We ran r2SCAN on La₃FeAlS₇ (P6₃) and found that its distance to the next valence band of its spin is 0.86 eV. When RbAcPtO₃ (C2/m) is calculated with r2SCAN, the formation energy is -2.11 eV per atom.